First-principles data

1. Ba₄Cu₂Sc₂O₉ (Fmmm, no. 69): Boltzmann equation in r²SCAN+U (remark: without scattering by spins) maximum-to-minimum directional phonon thermal conductivity ratio at room temperature from r²SCAN+U 1.2, smallest principal value of the r2SCAN+U lattice thermal conductivity tensor at room temperature 2.84 W/(m K), Tr(κph)/3 at room temperature from the phonon Boltzmann equation at the r2SCAN+U level 3.24 W/(m K)
2. TaVO4 (I41md): Boltzmann equation in r²SCAN+U (remark: without scattering by spins) maximum-to-minimum directional phonon thermal conductivity ratio at room temperature from r²SCAN+U 1, smallest principal value of the r2SCAN+U lattice thermal conductivity tensor at room temperature 10.98 W/(m K), Tr(κph)/3 at room temperature from the phonon Boltzmann equation at the r2SCAN+U level 11.34 W/(m K)
3. Ni₉O₁₄ (P1̄, no. 2): Boltzmann equation in r²SCAN+U (remark: without scattering by spins) maximum-to-minimum directional phonon thermal conductivity ratio at room temperature from r²SCAN+U 2.8, smallest principal value of the r2SCAN+U lattice thermal conductivity tensor at room temperature 8.35 W/(m K)
4. Ni₅O₈ (R3̄m, no. 166): Boltzmann equation in r²SCAN+U (remark: without scattering by spins) maximum-to-minimum directional phonon thermal conductivity ratio at room temperature from r²SCAN+U 3, smallest principal value of the r2SCAN+U lattice thermal conductivity tensor at room temperature 12.83 W/(m K), Tr(κph)/3 at room temperature from the phonon Boltzmann equation at the r2SCAN+U level 30.02 W/(m K)